Q: What does PET-MAD-S 1.6+D3(BJ) (machine-learned potential) give for ordered Sc0.25In0.25Ga0.5N (P2/m) (uniaxially strained by +3% along [001], zero transverse strain)?
A: The ΔE vs. the undeformed cell is 12.08 meV per atom and the σ_uniaxial (tensile > 0) is 11.84 GPa.

Task: estimate the TM result for ordered AlSb0.5As0.5 (P4/mmm) (uniaxial strain ∥ [110]: -1.2%).
Answer: DOS within ~0.2 eV of EF 0.500 states/eV per atom, ΔE vs. the undeformed cell 1.370 meV per atom and σ_uniaxial (tensile > 0) -1.763 GPa

Task: estimate the PET-OMat-S (machine-learned potential) result for Nb2MnRu (Fm-3m).
Answer: longitudinal acoustic velocity (polycrystalline average) 5.645 km/s, speed of sound (shear waves, polycrystal) 2.672 km/s and Debye temperature from elastic constants 360.2 K

Task: estimate the PBEsol result for L12 TiPd3 (Pm-3m) (under biaxial strain of +1.5% in the (111) plane, other dimensions fixed) (remark: doubtful: the average over energy may be far from the value at the Fermi level itself, and can even change the other way).
Answer: DOS within ~0.2 eV of EF 0.609 states/eV per atom

Task: estimate the HSE06 result for GdSnN (P4/nmm) (pressurized to 1 GPa).
Answer: DOS within ~0.2 eV of EF 0.369 states/eV per atom, DOS spin polarization near EF 37.21 % and maximum local spin moment 6.927 Bohr magnetons

Task: estimate the CAM-B3LYP result for VCoGe (F-43m).
Answer: lowest optical-branch frequency at the BZ center (negative for an imaginary mode) 263.2 cm^-1

Q: What does TM give for MgCo2B2 (I4/mmm)?
A: The calculated bandgap is 0.00 eV.

Task: estimate the PBEsol result for ordered Si0.5Ge0.5 (R-3m).
Answer: average volume per atom 21.3 Å³ per atom